| formula | symmetry | system | theory | result |
|---|---|---|---|---|
| Co8Ir | I4/mmm, No. 139 | dilute Li dopant | r2SCAN meta-GGA | solution enthalpy ΔH_sol of lithium 0.28 eV; enthalpy of solution of Li at saturation 1.07 eV; misfit volume of Li -0.1 Å³ |
| BaTa4O6 | P4/mmm, No. 123 | - | r2SCAN meta-GGA | density ρ 11.10 g/cc; ΔE vs. competing phases 18 meV per atom; crystal binding energy relative to isolated atoms 7.30 eV/atom; total DOS at the Fermi energy 0.17 per eV per atom |